BaFeTeO6 (space group P312) by GGA-PBEsol => net moment 0.22 μB per atom
trigonal S6TaTiV (space group P3m1) by rVV10 => net moment 0.11 μB per atom
rhombohedral F6OsRb (space group R-3) by AM05 => net moment 0.38 μB per atom
RbMoF6 (space group R-3) by r²SCAN => net moment 0.12 μB per atom